DFT results

W3S4Se2 (space group #8), 2D sheet, 1L by optB88-vdW (remark: doubtful: it includes the strain energy of another functional's geometry) -> formation energy -0.77 eV/atom
(111) L12-ordered Fe3Pt surface, film 10.6 angstroms in thickness by GGA-PBE -> work function 4.94 eV
(0001) α-quartz SiO2 surface (space group #154), film 9.2 angstroms in thickness by LDA -> electron affinity 5.12 eV [measured: SiO2 (amorphous): electron affinity = 0.9 eV (298 K)]
HfZrS3Te (space group P3m1), neutral Zr vacancy, 24-atom cell by r2SCAN+rVV10 -> density of states within about 0.4 eV of the Fermi level 0.181 states/eV per atom
YGa2, (11-20)-oriented film, film thickness ~8 Å by GGA-PBE (remark: doubtful) -> density of states within about 0.2 eV of the Fermi level 0.782 states/eV per atom
In2PAs (space group P-4m2), Cd substituting for In, 6.25% Cd by PBE+D3(BJ) -> computed gap between filled and empty levels 0.000 eV
L10 NiFe (space group #123), Pt on the Ni site (PtNi), 25% Pt-doped, under +0.75% (001) epitaxial strain by GGA-PBE -> density of states within about 0.4 eV of the Fermi level 0.728 states/eV per atom, spin polarisation near the Fermi level -36.33 %, net spin moment of the cell 12.87 μB, largest spin moment on one atom 2.699 μB
HfMoN2 (space group #187) by PET-OMAD-S (machine-learned potential) -> lowest optical phonon at the zone centre (negative if imaginary) 144.0 cm⁻¹
CaCd2P2 (space group P-3m1), Sn substituting for P, 1 in 12 by PBE+D3(BJ) (remark: doubtful: it includes the strain energy of another functional's geometry) -> substitution energy 1.70 eV
(11-20) delafossite PdCoO2 surface, film 8.6 angstroms in thickness by GGA-PBE -> surface energy 1.41 J/m2
matlockite-type BiOI, 2D sheet, 1L by PBE+D3 -> computed band gap 1.56 eV [measured: bulk BiOI (P4/nmm): band gap = 1.73 eV]
MnBi2Se2Te2 (space group #1), As on the Se site (AsSe) (next to 3 Bi), 1 of 8 replaced by LDA (remark: doubtful: the moment doesn't fit the electron count, so bands are partly filled on this k-mesh) -> net spin moment of the cell 0.632 μB, largest spin moment on one atom 4.479 μB